Calculations on TaRuRhCo (Pmmm) with DFT-PBE yield a transverse speed of sound in a polycrystal of 3.203 km/s and an elastic Debye temperature of 441.7 K.
Calculations on orthorhombic ordered Hf0.5Zr0.5MoO4 (C222) with DFT-PBEsol yield a volume of 13.4 Å³ per atom.
Calculations on rhombohedral ordered In0.5Ga0.5S (R3m) ((0001) in-plane biaxial strain of +2%) with DFT (LDA) yield a mean electron mass of 0.11 electron masses.
With DFT-PBE, we obtain for orthorhombic Hf3N2O3 (Cmcm) ([100] axis strained by -2.25%, remaining dimensions unchanged) a hole mass (harmonic mean over directions) of 0.882 m_e.
Calculations on BaPd2Sb2 (P4/mmm) with DFT-r2SCAN yield a density of states within about 0.2 eV of the Fermi level of 0.366 states/eV per atom.
With DFT (LDA), we obtain for trigonal ordered MoSSe0.5Te0.5 (P3m1) ((0001) in-plane biaxial strain of -2.4%) a theoretical smallest direct gap of 0.915 eV.
Calculations on rhombohedral ordered In0.5Ga1.5O3 (R32) with GFN1-xTB (tight binding) yield an energy relative to the R3 order of 10.81 meV/atom.
Calculations on orthorhombic ScAlPAs (Pmm2) with DFT-PBEsol yield an energy of formation of -0.61 eV per atom.